First-principles data

Ge6SiO8 in P6_3mc; MACE-MPA-0 (machine-learned potential); lowest Γ-point phonon frequency excluding acoustic modes (imaginary reported as negative): -105.5 cm⁻¹
In3GaSb4 in P-43m; PET-OMAD-S (machine-learned potential); lowest Γ-point phonon frequency excluding acoustic modes (imaginary reported as negative): 41.37 cm⁻¹
AlGa2P3 in I-4m2, (001) plane strained biaxially by +2%; DFT (PBEsol); lowest Γ-point phonon frequency excluding acoustic modes (imaginary reported as negative): 99.07 cm⁻¹; ε_∞ (isotropic average): 9.988; polarization-averaged long-wavelength refractive index: 3.160
AgZnN in P6_3/mmc; DFT (PBEsol); lowest Γ-point phonon frequency excluding acoustic modes (imaginary reported as negative): 15.78 cm⁻¹
manganese diboride in P6/mmm; vdW-DF-cx (remark: not the ground state); lowest Γ-point phonon frequency excluding acoustic modes (imaginary reported as negative): 393.4 cm⁻¹
lithium peroxide in P-62m; DFT (PBEsol); lowest Γ-point phonon frequency excluding acoustic modes (imaginary reported as negative): 109.9 cm⁻¹; ε_∞ (isotropic average): 2.916; polarization-averaged long-wavelength refractive index: 1.708; birefringence n_∥ − n_⊥ relative to the optic axis: 0.300
NbSbO5 in Cc; MACE-MPA-0 (machine-learned potential); lowest Γ-point phonon frequency excluding acoustic modes (imaginary reported as negative): 105.8 cm⁻¹
In2Ge2O5 in P-3m1; rVV10; lowest Γ-point phonon frequency excluding acoustic modes (imaginary reported as negative): -183.5 cm⁻¹
Mo2Te3S, two-dimensional (2D) nanosheet, strained +1.2% along both in-plane axes; DFT-LDA; lowest Γ-point phonon frequency excluding acoustic modes (imaginary reported as negative): 86.68 cm⁻¹
MgTe3 in P-421m; PET-OMat-S (machine-learned potential); lowest Γ-point phonon frequency excluding acoustic modes (imaginary reported as negative): 30.85 cm⁻¹
NbWS4 in P-6m2; rVV10; lowest Γ-point phonon frequency excluding acoustic modes (imaginary reported as negative): 23.36 cm⁻¹
Si3C5 in P-43m, (001) plane strained biaxially by -0.75%; DFT (PBE); lowest Γ-point phonon frequency excluding acoustic modes (imaginary reported as negative): 378.7 cm⁻¹
Mg2PbSbBr3 in P4/mmm; DFT (PBE); lowest Γ-point phonon frequency excluding acoustic modes (imaginary reported as negative): -70.52 cm⁻¹
ThNi2Ge2 in I4/mmm, +1.5% biaxial (001) strain at constant perpendicular cell length; r2SCAN meta-GGA; lowest Γ-point phonon frequency excluding acoustic modes (imaginary reported as negative): 17.43 cm⁻¹
In5P3As2 in I-4m2; GFN1-xTB (tight binding); lowest Γ-point phonon frequency excluding acoustic modes (imaginary reported as negative): 30.36 cm⁻¹
Li2NbTaSe6 in R-3; PET-OMAD-S (machine-learned potential); lowest Γ-point phonon frequency excluding acoustic modes (imaginary reported as negative): -56.36 cm⁻¹
BaMgHfZrO6 in I-4; MACE-MPA-0 (machine-learned potential); lowest Γ-point phonon frequency excluding acoustic modes (imaginary reported as negative): -139.9 cm⁻¹
InBPAs in R3m; PET-OMat-S+D3(BJ) (machine-learned potential); lowest Γ-point phonon frequency excluding acoustic modes (imaginary reported as negative): 76.12 cm⁻¹
Ca2NH in P-3m1, +1.5% shear strain between [11-20] and [1-100]; PET-OMAD-S (machine-learned potential); lowest Γ-point phonon frequency excluding acoustic modes (imaginary reported as negative): 179.0 cm⁻¹
Ga4Al2P5As in Pmm2; DFT (PBEsol); lowest Γ-point phonon frequency excluding acoustic modes (imaginary reported as negative): 60.95 cm⁻¹; ε_∞ (isotropic average): 10.13; polarization-averaged long-wavelength refractive index: 3.183
LuSc2N3 in Immm; WC; lowest Γ-point phonon frequency excluding acoustic modes (imaginary reported as negative): 173.4 cm⁻¹
Ga2SeS in P-6m2; PET-OMat-S+D3(BJ) (machine-learned potential); lowest Γ-point phonon frequency excluding acoustic modes (imaginary reported as negative): 20.44 cm⁻¹
La2NiZnSb4 in P-4m2; MACE-MPA-0 (machine-learned potential); lowest Γ-point phonon frequency excluding acoustic modes (imaginary reported as negative): -38.95 cm⁻¹
Hg6SSe5 in R3; Stillinger-Weber (force field); lowest Γ-point phonon frequency excluding acoustic modes (imaginary reported as negative): 46.74 cm⁻¹